Formula, Space group, Case, Theory, Result
potarite (PdHg), P4/mmm, "+4.5% biaxial strain in the (001) plane, other dimensions held", WC, "density of states within about 0.2 eV of the Fermi level 0.373 states/eV per atom; mean Fermi velocity 7.658 10⁵ m/s; energy relative to the unstrained cell 55.94 meV/atom; mean in-plane stress, positive in tension 10.11 GPa"
magnesium tin oxide (MgSnO2), P21/m, +1% [010] uniaxial strain, MACE-MPA-0 (machine-learned potential), volume 17 Å³/atom